Computed values

When a surface Cu atom (bonded to 9 Cu, and to Zn of the adsorbate; level with the adsorbate-free surface's top heavy atom; one of 3 alike) beside reacted ZnMe2 (split into CH3Zn (on Cu) and CH3 (on Cu)) on clean Cu(111) (at a coverage of 1.14/nm²) is calculated with PBEsol ΔSCF on r2SCAN+rVV10 geometries (remark: its lab check passed, but had no case like this; other products may be lower), the binding energy of the Cu 2p3/2 photoemission line (zero at the Fermi level, calibrated using one measured line) is 932.74 eV and the Cu 2p3/2 CLS relative to the substrate component is -0.07 eV.